Calculated properties

dielectric-dependent range-separated hybrid r2SCAN predicts that a vacancy of Mo in free-standing monolayer MoS2 (2H) under 4% biaxial tension has a stable defect charge q (E_F = midgap) of 0.00 e, a stable charge state, max. of 1 e and a most negative thermodynamically stable charge of -1 e. r2SCAN+rVV10 predicts that selenium interstitial embedded in the layer of an unsupported 2H-MoSe2 monolayer has a stable defect charge q (E_F = midgap) of 0.00 e. rev-vdW-DF2 gives Hf substitution at W paired with a neighbouring H adatom, free-standing 2D 2H-WSe2 a stable defect charge q (E_F = midgap) of -1 e. dielectric-dependent range-separated hybrid r2SCAN predicts that 1T-SnS2 (monolayer, free-standing), defect: F adatom has a stable defect charge q (E_F = midgap) of 1 e, a stable charge state, max. of 1 e and a most negative thermodynamically stable charge of -1 e. rev-vdW-DF2 predicts that free-standing 2H-MoTe2 monolayer with Sb at the Te site has a stable defect charge q (E_F = midgap) of -1 e. hybrid DFT (HSE06) predicts that vanadium on W's site beside a vacancy of S in free-standing monolayer 2H-WS2 has a stable defect charge q (E_F = midgap) of -1 e, a stable charge state, max. of 0.00 e and a most negative thermodynamically stable charge of -1 e. dielectric-dependent range-separated hybrid r2SCAN gives In on B's site beside an adatom of H in free-standing monolayer h-BN a stable defect charge q (E_F = midgap) of 0.00 e, a stable charge state, max. of 1 e and a most negative thermodynamically stable charge of -1 e. dielectric-dependent range-separated hybrid r2SCAN predicts that germanium atom replacing selenium in a free-standing 1T-PtSe2 monolayer has a stable defect charge q (E_F = midgap) of 0.00 e, a stable charge state, max. of 1 e and a most negative thermodynamically stable charge of -1 e. dielectric-dependent range-separated hybrid r2SCAN predicts that hydrogen atom replacing sulfur in a free-standing 1T-ZrS2 monolayer has a stable defect charge q (E_F = midgap) of 1 e, a stable charge state, max. of 1 e and a most negative thermodynamically stable charge of 0.00 e. hybrid DFT (HSE06) gives Ir on Pd's site in free-standing monolayer PdS2 (pentagonal) a stable defect charge q (E_F = midgap) of 0.00 e, a stable charge state, max. of 0.00 e and a most negative thermodynamically stable charge of -1 e. dielectric-dependent range-separated hybrid r2SCAN predicts that an interstitial N atom located within the sheet of suspended monolayer WSi2N4 has a stable defect charge q (E_F = midgap) of -1 e, a stable charge state, max. of 1 e and a most negative thermodynamically stable charge of -1 e. dielectric-dependent range-separated hybrid r2SCAN gives vanadium on Hf's site beside a vacancy of S in free-standing monolayer 1T-HfS2 a stable defect charge q (E_F = midgap) of 1 e, a stable charge state, max. of 2 e and a most negative thermodynamically stable charge of 0.00 e.